DFT results

compound; functional; d(Se-N) to the leaving ligand in the reactant [Å]; total bond order to the leaving ligand (Wiberg-Mayer analysis); inverse compliance constant of the breaking bond [N/m]; net Bader charge on the leaving group in the reactant [e]; bond snapping energy (electronic, unrelaxed fragments) [kJ mol⁻¹]
gas-phase reaction SeCl(NCO) → SeCl + NCO; PBE0-D3(BJ); 1.815; 0.89; 237; -0.47; 265